PBE0-D3(BJ) predicts that gaseous Cu(hfac)(py) (hfac: hexafluoroacetylacetonato, py: pyridine) has a min. d(Cu-O) (central atom–ligand) of 1.870 Å, a longest Cu-O bond length, centre to ligand of 2.192 Å, a d(Cu-N), centre to ligand of 1.888 Å, an IAO partial charge of the central Cu atom of 0.67 e and a q_Bader(Cu), central atom of 0.69 e.
ωB97X-D3(BJ) gives gaseous Cu(acac)(N2)⁻ (doublet, anion of: (acetylacetonato)(dinitrogen)copper) (remark: the ion is at best metastable) a min. Cu-O distance (centre to ligand) of 2.071 Å, a longest center-to-ligand Cu–O distance of 2.080 Å, a Cu(center)–N(ligand) distance of 1.881 Å, a minimum bond angle θ(N–Cu–O) of 134 °, a max. bond angle N-Cu-O of 135 ° and a bond angle ∠(O–Cu–O) of 89 °.
PBE0-D3(BJ) gives gaseous Cu(mmp) (mmp: 1-methoxy-2-methyl-2-propoxo) a min. d(Cu-O) (central atom–ligand) of 1.822 Å, a longest Cu-O bond length, centre to ligand of 2.271 Å, an IAO partial charge of the central Cu atom of 0.64 e and a q_Bader(Cu), central atom of 0.61 e.
ωB97X-D3(BJ) predicts that gaseous Cu(acac)(CNMe)⁻ (doublet, anion of: (acetylacetonato)(methyl isocyanide)copper) (remark: the ion is at best metastable) has a min. Cu-O distance (centre to ligand) of 2.075 Å, a longest center-to-ligand Cu–O distance of 2.082 Å, a Cu(center)–C(ligand) distance of 1.853 Å, a minimum bond angle θ(C–Cu–O) of 135 °, a max. bond angle C-Cu-O of 136 ° and a bond angle ∠(O–Cu–O) of 88 °.